Simulation summary

InF3(01-12), ligand transfer F* + GeCl4 → Cl* + GeFCl3, which hands Cl to a top In atom (originally bonded to 6 F), 1.17 nm² cell / r2SCAN+rVV10 / d_Cl-In (new bond, product): 2.55 angstrom